## Cu1 La1 Zn1 (#189)
r2SCAN meta-GGA results
electron occupation of the 3d subshell per zinc atom: 10
zinc 3d band centre (filled states only, Fermi level at zero): -7.20 eV

## Sb1 Se3 Sn1 (#11)
r2SCAN+rVV10 results
bulk modulus B: 37 GPa

## Ca1 Cl6 Pa1 (#12)
HSE06 hybrid DFT results
computed bandgap: 3.27 eV

## ordered W₀.₂₅Mo₀.₇₅B (#44)
r2SCAN meta-GGA results
modulus of rigidity: 218 GPa
elastic modulus: 538 GPa
Poisson's ratio (μ): 0.23
ρ_calc: 10.4 g/cc
bulk modulus of elasticity: 334 GPa
universal elastic anisotropy (A_U): 0.08

## Ba3 In4 Pd4 (#217)
r2SCAN meta-GGA results
average atomic basin volume of barium from Bader analysis: 29.1 Å3
average atomic basin volume of palladium from Bader analysis: 24.0 Å3
average atomic basin volume of indium from Bader analysis: 28.3 Å3

## full-Heusler ScPt₂Sn
r2SCAN meta-GGA results
average atomic basin volume of scandium from Bader analysis: 9.9 Å3
average atomic basin volume of platinum from Bader analysis: 22.1 Å3
average atomic basin volume of tin from Bader analysis: 16.7 Å3

## Cu5 Ni1 (#8)
r2SCAN meta-GGA results
spectral reflectance R(λ) at 450 nm: 60 %
spectral reflectance R(λ) at 550 nm: 65 %
spectral reflectance R(λ) at 633 nm: 69 %
spectral reflectance R(λ) at 650 nm: 69 %

## Zr2Co2Ga (Immm)
r2SCAN meta-GGA results
Co quadrupolar coupling constant C_Q (absolute value): 21.9 MHz
highest nuclear quadrupole resonance frequency of cobalt: 4.65 MHz
EFG tensor eigenvalue V_zz for Ga: 7.14 ×10²¹ V/m²
η_Q(Ga): 0.80
Ga quadrupolar coupling constant C_Q (absolute value): 29.5 MHz
highest nuclear quadrupole resonance frequency of gallium: 16.2 MHz

## ordered Sr₁.₅Ca₀.₅Au₃Sn₂ (#166)
r2SCAN meta-GGA results
Sr 4d projected DOS at the Fermi level (states/eV per Sr atom): 0.31
Ca 3d projected DOS at the Fermi level (states/eV per Ca atom): 0.41
Au 5d projected DOS at the Fermi level (states/eV per Au atom): 0.095
Sn 5s projected DOS at the Fermi level (states/eV per Sn atom): 0.025
Sn 5p projected DOS at the Fermi level (states/eV per Sn atom): 0.57

## C₄H₁₀Cl₄MoO₂ (#9)
r2SCAN+rVV10 results
saturation magnetization: 0.090 T

## C₉H₉CuNO₂S (#2)
r2SCAN+rVV10 results
hole mass m_h at 20 degrees from [11−1]: 9.8 mₑ
hole mass m_h at 21 degrees from [1−10]: 30 mₑ

## Ca1 La1 Mg2 Sn2 (#164)
r2SCAN meta-GGA results
CIE L*: 75
color coordinate a*: 2
CIELAB b*: -2
chroma in the CIE L*a*b* colour space: 3

## C₂H₆TeI₂ (#15)
r2SCAN+rVV10 results
I quadrupolar coupling constant C_Q (absolute value): 1017 MHz
highest nuclear quadrupole resonance frequency of iodine: 304 MHz

## TlS3Br (P-1)
r2SCAN+rVV10 shifted to the HSE06 gap results
computed absorption onset relative to the band gap: 0.34 eV
direct absorption edge (α = 10 μm⁻¹): 3.25 eV
direct optical absorption coefficient α at λ = 589 nm: 0.00 per μm
ideal PCE at 0.5 μm absorber thickness (direct transitions only): 8.1 %

## Ba8 Bi4 O17 (#1)
HSE06 hybrid DFT results
computed smallest direct band-gap energy E_g,dir: 2.34 eV
computed E_g (with SOC): 1.60 eV
computed min. direct gap (incl. SOC): 2.32 eV

## Li1 Pu1 S4 U2 (#10)
r2SCAN meta-GGA results
EFG tensor eigenvalue V_zz for Li: 0.02 ×10²¹ V/m²